When tetragonal MgZr2Pt2 in P4/mbm is calculated with DFT (PBEsol), the mean density of states in a window of roughly ±0.4 eV centred on EF is 0.643 states/eV per atom.
We ran r2SCAN+rVV10 on Ag substituting for Ti in orthorhombic CaTiO3 in Pnma (1 in 8) and found that its substitution energy is 11.7 eV.
We ran hybrid DFT (HSE06) on Pt substituting for Mo (site 1 of 2) in MoN in P31c (1 in 24) (remark: doubtful: the cells may differ in a second way, such as a distortion that only some of them made, so their differences needn't come from the stated change) and found that its mean density of states in a window of roughly ±0.4 eV centred on EF is 0.248 states/eV per atom.
When Hf at the Ta position (HfTa) in cubic TaCo7 in Fm-3m (1 in 4) is calculated with DFT (r2SCAN), the unit-cell parameter a is 7.195 angstrom, the average distance from the impurity site to the 12 nearest atoms is 2.573 angstrom and the volume change per atom is 1.128 %.
We ran DFT (r2SCAN) on a neutral vacant Mg site (VMg) (site 1 of 2) in rhombohedral Mg2HfSnO6 in R3 (40-atom cell) and found that its average outward relaxation of the first-neighbor shell around the defect is 0.192 angstrom and its maximum host-atom displacement Δr_max is 0.277 angstrom.
When tetragonal Mg3Ru (100) in I4/mmm (6.1 Å film) is calculated with DFT (r2SCAN) (remark: doubtful: the cell's symmetry or starting geometry may have kept it from a lower structure), the E_vac − EF is 3.8 eV.
When Ca at the Cu position (CaCu) in L12 PtCu3 (1 in 24) is calculated with DFT (r2SCAN), the unit-cell parameter a is 3.721 angstrom, the average distance from the impurity site to the 12 nearest atoms is 2.742 angstrom and the volume change per atom is 3.081 %.
We ran optB86b-vdW on triclinic SrCuAuSn2 in P1 and found that its mean density of states in a window of roughly ±0.4 eV centred on EF is 0.398 states/eV per atom.
We ran r2SCAN+SOC on nine-layer rhombohedral BaRuO3 and found that its mean density of states in a window of roughly ±0.4 eV centred on EF is 0.579 states/eV per atom.
When the (10-10) surface of NiAs-type CoS in P63/mmc (8.6 Å film) is calculated with DFT-LDA, the mean density of states in a window of roughly ±0.2 eV centred on EF is 1.000 states/eV per atom.
We ran DFT (r2SCAN) on Au at the B position (AuB) (site 1 of 2) in hexagonal BN in P-6m2 (5.56% Au) and found that its cell spin magnetic moment is 2 μB and its largest single-site spin moment (m_max) is 0.355 μB.
We ran HISS on a 2D slab of rhombohedral MoSSe in R3m (1 layer) (remark: doubtful) and found that its electron affinity χ is 4.4 eV.
When Cd at the In position (CdIn) in delafossite AgInO2 (1 in 7) is calculated with DFT (r2SCAN), the unit-cell parameter a is 3.296 angstrom, the lattice constant c is 18.88 angstrom, the average distance from the impurity site to the 6 nearest atoms is 2.294 angstrom and the volume change per atom is 0.333 %.
When the (110) surface of MnRhCoZn in F-43m (6.1 Å film) is calculated with DFT-LDA, the net magnetic moment μ is 0.9 μB per atom.
We ran hybrid DFT (HSE06) on the (10-10) surface of Mg4IrRh3 in R-3m (5.0 Å film) and found that its E_vac − EF is 3.6 eV.
When tetragonal Ti3Sb (101) in I4/mcm (4.6 Å film) is calculated with DFT (PBEsol), the surface energy is 1.5 J/m².
When Ti at the Mo position (TiMo) in beta-MoB2 (1 in 8) is calculated with r2SCAN+SOC, the mean density of states in a window of roughly ±0.4 eV centred on EF is 0.277 states/eV per atom.
We ran PET-OMat-S (machine-learned potential) on triclinic CoRh3Sb8 in P1 and found that its enthalpy of formation is -0.4 eV/atom.
We ran DFT (PBEsol) on a neutral vacant Pt site (VPt) (7-fold site) in monoclinic Ba3Pt7Pd2 in C2/m (36-atom cell) and found that its mean density of states in a window of roughly ±0.4 eV centred on EF is 0.538 states/eV per atom.
We ran MS-PBEl on triclinic Ga14Se7Bi2Te12 in P1 (close pair) and found that its theoretical maximum gap around the Fermi energy is 0.407 eV and its theoretical energy separation between the highest filled and lowest empty states is 0.025 eV.
We ran hybrid DFT (HSE06) on a neutral interstitial H atom (H_i) in trigonal BaMnPtO6 in P312 (27-atom cell) and found that its theoretical maximum gap around the Fermi energy is 1.608 eV, its theoretical energy separation between the highest filled and lowest empty states is 0.842 eV, its cell spin magnetic moment is 4 μB and its largest single-site spin moment (m_max) is 2.894 μB.
When Sb at the Te position (SbTe) (next to 6 Pb) in rhombohedral Pb3SnSe2Te2 in R3m (1 in 8) is calculated with DFT (r2SCAN), the substitution energy is 1.3 eV.
We ran DFT (PBEsol) on Cs4AsI in C2/m and found that its average volume per atom is 56 Å³ per atom.
We ran DFT (PBEsol) on Si at the P position (SiP) in hexagonal Cu3P in P63cm (1 in 6) and found that its substitution energy is -0.2 eV.
When RhCo3Pt in R3m is calculated with DFT (PBEsol), the C13 is 136.2 GPa, the C33 is 432.0 GPa, the C44 is 95.78 GPa, the largest single-site spin moment (m_max) is 1.821 μB, the ν (Hill average) is 0.290 and the longitudinal wave velocity of the polycrystalline aggregate is 5.641 km/s.
We ran r2SCAN+D3(BJ)+SOC on cubic Te (111) in Pm-3m (10.9 Å film) and found that its mean density of states in a window of roughly ±0.2 eV centred on EF is 0.423 states/eV per atom.
We ran DFT (r2SCAN) on orthorhombic Pd2In3Pb in Fmm2 and found that its ρ is 9.993 g/cm3, its mean distance to the closest neighbouring atom is 2.837 angstrom, its unit-cell parameter a is 5.786 angstrom, its lattice constant b is 9.445 angstrom, its lattice constant c is 9.299 angstrom and its average distance from In to its 15 nearest neighbors is 3.310 angstrom.
When C at the N position (CN) in tetragonal H6AsNO4 in I-42d (1 in 4) is calculated with MACE-MPA-0 (machine-learned potential) (remark: doubtful: the cell's symmetry or starting geometry may have kept it from a lower structure), the substitution energy is 2.9 eV.
We ran DFT (r2SCAN) on a neutral Rh-on-Ir antisite (RhIr) in tetragonal TaMnIrRh in I-4m2 (32-atom cell, from the pure elements) (remark: doubtful: it relaxed to a cell whose proportions differ from the given one's by over 8%) and found that its E_f is 0.2 eV.
We ran PET-OMat-S (machine-learned potential) on orthorhombic CoPSe (001) in Pbca (16.6 Å film) and found that its surface energy is 0.6 J/m².
We ran MS0 on P at the Se position (PSe) (site 1 of 4) in triclinic HfSn3Se8 in P-1 (1 in 16) (remark: doubtful: it includes the strain energy of another functional's geometry) and found that its substitution energy is 2.2 eV.
When Zr substituting for Cu in stannite Cu2CdSiTe4 in I-42m (1 in 8) is calculated with DFT (r2SCAN), the unit-cell parameter a is 6.189 angstrom, the lattice constant c is 12.09 angstrom, the average distance from the impurity site to the 4 nearest atoms is 2.778 angstrom and the volume change per atom is 3.382 %.